MoWAu<sub>4</sub> in Amm2, orthorhombic
functional: WC
remark: doubtful: it includes the strain energy of another functional's geometry
MoAu<sub>2</sub>–WAu<sub>2</sub> mixing energy (Cmcm endmembers as reference): -1.708 meV per atom